| crystal | system | method | remark | ⁶³Cu NQCC (eQV_zz/h) [MHz] |
|---|---|---|---|---|
| monoclinic HfO2 | interstitial copper adjacent to a substitutional strontium impurity at the hafnium site, charge +2, spin 1/2, about C1 symmetry, nucleus: Cu with 4 O at 1.81 to 1.83 Å and 2 Hf at 2.58 to 2.59 Å, part of the defect, 3.7 Å from the atom with the most spin | r²SCAN on HSE06 geometries | not checked against measurements | 42.9 |
| argutite (GeO2) | substitutional copper impurity at the germanium site, charge 0, spin 3/2, about Cs symmetry, nucleus: Cu with 6 O at 1.90 to 1.98 Å, part of the defect and with the most spin | r²SCAN on HSE06 geometries | not checked against measurements | 2.85 |